Simulation summary

We ran HSE06 on PbSb2O6-type CaSb2O6 (P-31m) and found that its calculated minimum vertical gap between the valence and conduction bands is 5.24 eV and its D_calc is 5.23 g/cc.